Computed values

RPBE gives a (100)-oriented surface of AgO4I [I-42m, tetragonal] (film thickness 5.2 Å) a calculated lowest direct bandgap of 1.306 eV.

LDA gives a (110)-oriented surface of Fe3CoB2 [Fmm2, orthorhombic] (film thickness 8.8 Å) an average nearest-neighbor distance ⟨d_NN⟩ of 2.033 Å, a slab thickness d between the centres of the outermost atoms of 8.021 Å and a shortest interatomic contact of 1.927 Å.

GGA-PBE gives the (100) surface of ε-Cu3Sn [Pmmn] (8.5 Å film) an average DOS within approximately ±0.2 eV of the Fermi level of 0.312 states/eV per atom.

PBE+D3(BJ) predicts that a neutral Mo vacancy in WMoSe4 [P-6m2, hexagonal] (-1.6% biaxial strain in the (0001) plane, 24-atom supercell) has an average outward displacement of the defect's nearest neighbors of -0.085 Å and a largest displacement magnitude among host-lattice atoms of 0.086 Å.

GGA-PBEsol gives a (10-10)-oriented surface of Ca3Ag3P2As [P-62m, hexagonal] (film thickness 12.1 Å) a surface energy of 1.07 J/m².

r²SCAN predicts that Co2PdNiGe4 [Pm, monoclinic] has a formation energy from the elements of -0.20 eV per atom.

SevenNet-0 (machine-learned potential) predicts that SrPbRu2O6 [I-42m] (remark: doubtful: the cell and its end members may not have kept one structure) has a mixing enthalpy with respect to I4/mcm SrRuO3 and I4/mcm PbRuO3 of -0.043 meV atom⁻¹.

MACE-MPA-0 (machine-learned potential) predicts that FeRu [P4/mmm, tetragonal] has a formation energy from the elements of 0.16 eV per atom.